Calculated properties

Compound, Symmetry, Functional, Calculated band gap [eV]
Ca5Ge3O11, "P-1, No. 2", r2SCANh, 5.01